PBEsol predicts that UIr2Ge2 [I4/mmm] ((001) biaxial strain, ε_∥ = +3%, ε_⊥ = 0) (remark: not the ground state) has a density of states within about 0.2 eV of the Fermi level of 1.971 states/eV per atom, a spin polarisation near the Fermi level of 75.30 %, a largest spin moment on one atom of 2.158 μB, an energy relative to the unstrained cell of 36.31 meV/atom and a mean in-plane stress, positive in tension of 10.43 GPa.
HSE06 gives SrMgO4 [C2] (+1.5% biaxial strain in the (100) plane) a computed smallest direct gap of 5.197 eV, a hole mass (harmonic mean over directions) of 1.829 m_e, a median energy of the optical transitions of 12.29 eV, an energy relative to the unstrained cell of 2.967 meV/atom and a mean in-plane stress, positive in tension of 2.870 GPa.